Simulation summary

Crystal & Symmetry & System & experiment & Method & Remark & Result \\
\hline
digallium pentatelluride & I4/m & manganese atom occupying a tellurium lattice site (4-fold site), sublattice concentration 1/20 & - & r²SCAN & - & net spin moment of the cell 5 μB; largest spin moment on one atom 4.647 μB \\
Ni1 Ti2 W1(110) surface & P4/mmm & 8.8 Å thin film & - & TM & - & work function 4.5 eV \\
Cs2 Se4 Sn2 Sr1(010) surface & C2/m & 4.2 Å thin film & - & r²SCAN & doubtful: the cells may differ in a second way, such as a distortion that only some of them made, so their differences needn't come from the stated change & ionization energy 4.4 eV \\
sodium orthotitanate & P$\bar{1}$ & neutral interstitial hydrogen, 36 atoms/cell & - & rVV10 & - & calculated widest gap near the Fermi level 2.933 eV; calculated gap between filled and empty levels 0.000 eV \\
B1 Pt2 & P6$_3$/mmc & ruthenium atom occupying a platinum lattice site, sublattice concentration 1/16 & - & PBEsol & - & substitution energy 0.3 eV \\
D022 VPd$_3$ & - & tungsten atom occupying a vanadium lattice site, sublattice concentration 1/8 & - & HSE06 & doubtful & net spin moment of the cell 14.21 μB \\
F3 Fr1 Pb1 & R3c & neutral fluorine monovacancy, 30 atoms/cell & - & LAK & - & calculated widest gap near the Fermi level 1.900 eV; calculated gap between filled and empty levels 0.874 eV \\
Ag1 Co1 Ti4(101) surface & P4/mmm & 11.3 Å thin film & - & r²SCAN & - & mean distance to the nearest neighbour 2.636 Å; distance between the film's outermost nuclei 10.34 Å; shortest distance between two atoms 2.364 Å \\
barium manganese fluoride(010) surface & Cmc2$_1$ & 7.5 Å thin film & - & LDA+U & not the ground state & electron affinity 2.0 eV \\
PbCd3S4 & Cm & - & - & PET-OMAD-S (machine-learned potential) & - & lowest optical phonon at the zone centre (negative if imaginary) 32.79 cm⁻¹ \\
BaCa3Se4 & P4/mmm & - & - & HSE06 & - & lattice constant a 4.371 Å; lattice constant c 12.23 Å; density 4.076 g/cm³; mean distance to the nearest neighbour 2.967 Å; shortest distance between two atoms 2.906 Å \\
RhAl3 & P63/mmc & (0001) surface, 11.6 Å film & - & PET-MAD-S 1.6 (machine-learned potential) & - & surface energy 1.6 J/m2 \\
ZnAl3 & C2/m & - & - & PET-OMat-S (machine-learned potential) & - & shear modulus (Hill average) 21.54 GPa; Young's modulus (Hill average) 58.89 GPa; Poisson's ratio (Hill average) 0.367; longitudinal speed of sound in a polycrystal 5.221 km/s; transverse speed of sound in a polycrystal 2.394 km/s; elastic Debye temperature 317.7 K \\
ordered Hf$_{0.2}$Zr$_{0.8}$Se$_2$ & C2/m & neutral selenium monovacancy (site 3 of 5), 30-atom cell, chemical potentials of the pure elements & - & BEEF-vdW & - & formation energy 2.9 eV \\
rock salt cadmium sulfide & - & - & CdS (hexagonal): band gap 2.5 eV (direct, bulk) & optB88-vdW & doubtful: the gap is so narrow that the bands may be crossed or inverted & calculated band gap 0.1 eV \\
Au1 Ge1 Zr4 & P4/mcc & - & - & PET-OMat-S (machine-learned potential) & - & volume 21 Å³/atom \\
C1 Ge10 Si5 & P1 & neutral germanium monovacancy (site 10 of 10), 32-atom cell, chemical potentials of the pure elements & - & PET-OMat-S (machine-learned potential) & - & formation energy 2.2 eV \\
H2 Rb2 Te1(010) surface & C2/c & 8.9 Å thin film & - & PBEsol & - & surface energy 0.2 J/m2 \\
In4PAsSb2 & I-42m & neutral As-on-Sb antisite, 32-atom cell, from the pure elements & - & AM05 & doubtful: it includes the strain energy of another functional's geometry & formation energy -0.3 eV \\
ordered Mg$_{0.5}$Zn$_{0.5}$Sn$_2$O$_3$ & - & neutral magnesium-on-tin antisite defect (site 3 of 4) in a sheet, 36-atom cell, chemical potentials of the pure elements & - & HSE06 & - & formation energy -2.4 eV \\
VNi14Si & P4/mmm & - & - & r²SCAN & doubtful & lattice constant a 4.940 Å; lattice constant c 6.942 Å \\
LaPdCd & P31m & - & - & r2SCAN+SOC & - & density of states within about 0.4 eV of the Fermi level 0.683 states/eV per atom \\
anticotunnite magnesium silicide & - & lead atom occupying a magnesium lattice site (12-fold site), sublattice concentration 1/16 & - & PBEsol & - & density of states within about 0.4 eV of the Fermi level 0.253 states/eV per atom \\
Nb1 S3 Se2 Te1 W2 & Cm & - & - & vdW-DF & - & density of states within about 0.4 eV of the Fermi level 0.326 states/eV per atom \\
Bi1 Pd8 Pt2 & C2/m & - & - & HSE06 & - & calculated band gap 0.0 eV \\
N1 O1 Zr6 & P$\bar{3}$1c & boron atom occupying an oxygen lattice site, sublattice concentration 1/4 & - & HSE12s & - & density of states within about 0.4 eV of the Fermi level 0.529 states/eV per atom \\
As1 In1 Te1 Zn1(11$\bar{2}$0) surface & R3m & 4.3 Å thin film & - & r2SCAN+rVV10 & - & surface energy 0.5 J/m2 \\
Gd1 O3 Ti1(001) surface & Pnma & 10.7 Å thin film & - & PBEsol & - & density of states within about 0.2 eV of the Fermi level 0.738 states/eV per atom; spin polarisation near the Fermi level -70.83 %; largest spin moment on one atom 6.826 μB \\
Al1 Ga1 S3 & R32 & neutral aluminum-on-gallium antisite defect, 40-atom cell, chemical potentials of the pure elements & - & HSE06 & doubtful: it includes the strain energy of another functional's geometry & formation energy -1.4 eV \\
ThCr2Si2-type SrCo$_2$Si$_2$ & I4/mmm & neutral cobalt monovacancy, 25 atoms/cell & - & r²SCAN & - & density of states within about 0.4 eV of the Fermi level 0.447 states/eV per atom \\
As2 Hf1 Mg1(10$\bar{1}$0) surface & R$\bar{3}$m & 4.4 Å thin film & - & TM & doubtful: it includes the strain energy of another functional's geometry & surface energy 1.1 J/m2 \\
Ge1 Si11 & C222 & neutral interstitial lithium, 24-site supercell, μ_Ge at the Ge-rich limit & - & LAK & doubtful: it includes the strain energy of another functional's geometry & formation energy 0.8 eV \\